DFT results

With r²SCAN, we obtain for CdSbS2Br [C2/m, no. 12] (-1.5% uniaxial strain along [100]) a lowest zone-center optical phonon frequency (negative if imaginary) of 26.85 cm⁻¹, a mean high-frequency relative permittivity of 7.326 and a long-wavelength refractive index n∞ averaged over polarisation directions of 2.707.
Calculations on Ga2TeSe [P-3m1] (-1.2% uniaxial strain along [0001]) with PBE+D3(BJ) yield a lowest zone-center optical phonon frequency (negative if imaginary) of 21.60 cm⁻¹.
With MACE-MPA-0 (machine-learned potential), we obtain for Pt2IrIn [P4/mmm, no. 123] a lowest zone-center optical phonon frequency (negative if imaginary) of 77.60 cm⁻¹.
With PET-OMat-S (machine-learned potential), we obtain for AgMnAs [P4/nmm, no. 129] a lowest zone-center optical phonon frequency (negative if imaginary) of 18.30 cm⁻¹.